First-principles data

Crystal & Functional & Remark & Substitution energy (Rh taken from solid Rh, Cu returned to solid Cu) [eV] & Segregation energy (from the like site 3.7 Å deep, negative if this site is favored) [eV] \\
\hline
Rh in place of one Cu atom 1.2 Å below the Cu(110) surface & BEEF-vdW on rescaled rev-vdW-DF2 geometries & the same calculation in rev-vdW-DF2 missed its lab check on pure metals & -0.02 & 0.10 \\